First-principles data

Within r2SCAN, cubic SZO (Pm-3m) is found to have an effective mass of electrons of 0.51 m₀.